Within DFT (PBEsol), Cu2Rh3Lu3Mg (Amm2, #38) (-1.6% biaxial strain in the (001) plane) is found to have a density of electronic states g(E) within roughly 0.2 eV on either side of the Fermi level of 0.413 states/eV per atom, a strain energy per atom of 4.574 meV/atom and a mean in-plane stress (negative in compression) of -2.641 GPa.
Within r2SCAN meta-GGA, Hf2Mo2C3 (R3m, #160) is found to have a density of electronic states g(E) within roughly 0.2 eV on either side of the Fermi level of 0.437 states/eV per atom.
Within PBEsol+SOC, CoMoNb2 (P4/mmm, #123) is found to have a density of electronic states g(E) within roughly 0.2 eV on either side of the Fermi level of 0.904 states/eV per atom, a largest on-site spin moment of 0.868 μB and a largest absolute orbital contribution to an atom's magnetic moment of 0.062 μB.
Within DFT (PBEsol), Cu5Mn (Amm2, #38) (remark: not the ground state) is found to have a density of electronic states g(E) within roughly 0.2 eV on either side of the Fermi level of 0.470 states/eV per atom, a spin polarisation in the vicinity of the Fermi level of -27.37 % and a largest on-site spin moment of 3.296 μB.
Within HSE06 hybrid DFT, AgPt5 (P4/mmm, #123) (+0.8% biaxial strain in the (100) plane) is found to have a density of electronic states g(E) within roughly 0.2 eV on either side of the Fermi level of 0.908 states/eV per atom, a strain energy per atom of 2.057 meV/atom and a mean in-plane stress (negative in compression) of 2.293 GPa.
YbAu2 (Fd-3m) was studied in HSE06 hybrid DFT, where its density of electronic states g(E) within roughly 0.2 eV on either side of the Fermi level equals 0.493 states/eV per atom.
Within DFT-LDA, HfSc2CdO6 (P-6m2, #187) is found to have a density of electronic states g(E) within roughly 0.2 eV on either side of the Fermi level of 0.105 states/eV per atom.
LuMg5 (P4/mmm, #123) was studied in WC, where its density of electronic states g(E) within roughly 0.2 eV on either side of the Fermi level equals 0.493 states/eV per atom.
Ti3Rh2In3 (P-62m) was studied in WC, where its density of electronic states g(E) within roughly 0.2 eV on either side of the Fermi level equals 0.609 states/eV per atom.
Within DFT (PBEsol), Ir3FeHf2 (Cmmm, #65) (+0.75% uniaxial strain along [001]) is found to have a density of electronic states g(E) within roughly 0.2 eV on either side of the Fermi level of 0.769 states/eV per atom, a spin polarisation in the vicinity of the Fermi level of -36.36 %, a largest on-site spin moment of 2.051 μB, a strain energy per atom of 0.530 meV/atom and a longitudinal stress in uniaxial tension (+) or compression (−) of 1.317 GPa.
LaCdPb (P63mc) was studied in r2SCAN meta-GGA, where its density of electronic states g(E) within roughly 0.2 eV on either side of the Fermi level equals 0.634 states/eV per atom.
Within LDA (VWN), Au2InBi3 (P4/mmm) (remark: doubtful) is found to have a density of electronic states g(E) within roughly 0.2 eV on either side of the Fermi level of 0.481 states/eV per atom.